Calculated properties

hybrid DFT (HSE06) gives Ru_Nb in cubic NbC (1 in 16) a substitution energy of 3.6 eV.
hybrid DFT (HSE06) predicts that C substituting for N (site 1 of 3) in Y2Sc3InN6 (C2) (1 in 18) has a substitution energy of 4.2 eV.